Simulation summary

TlLa3O6 in R-3 / r2SCAN / ρ_calc 6.81 g/cm³ / E_compound − E_competing phases 35 meV/atom / cohesive energy 6.03 eV/atom
AgCo2O4 in P2/m, (11-3) face / r2SCAN / work function 6.08 eV
Zr2RuPd2 in I4/mmm / r2SCAN / volume 17.2 Å³ per atom
GaHfSe3 in R-3, neutral vacant selenium site (Va_Se), at the Se-rich extreme / r²SCAN+D4 / formation energy E_f 2.61 eV